Simulation summary

formula & system & theory & minimum Sc–N distance between central atom and ligand [Å] & maximum centre-to-ligand Sc–N distance [Å] & Sc-O internuclear distance [Å] & angle N-Sc-N [deg] & smallest N–Sc–O bond angle [deg] & max. bond angle N-Sc-O [deg] \\
\hline
gaseous Sc(NMe2)2(OH)⁺ & doublet, cation of: bis(dimethylamido)(hydroxo)scandium & ωB97X-D3(BJ) & 1.914 & 2.249 & 1.835 & 115 & 108 & 121 \\